Au4In (Imma) | DFT-r2SCAN | colour CIELAB (L*): 87 | colour CIELAB (a*): 1 | colour CIELAB (b*): 3 | colour CIELAB (C*): 4